- InZnAu4Sr (I-4m2): r²SCAN density of states N(E) averaged over approximately E_F ± 0.2 eV 0.358 states/eV per atom
- AlZn3Ca2(10-10) (P6_3/mmc), 9.6 Å thick layer: GGA-PBEsol density of states N(E) averaged over approximately E_F ± 0.2 eV 0.423 states/eV per atom
- Sc5ZrAu4 (P4/mmm), (110) surface, 7.0 Å film: GGA-PBEsol density of states N(E) averaged over approximately E_F ± 0.2 eV 1.140 states/eV per atom
- AgNbHf, (100) slab, film thickness ~8 Å: MGGAC density of states N(E) averaged over approximately E_F ± 0.2 eV 0.758 states/eV per atom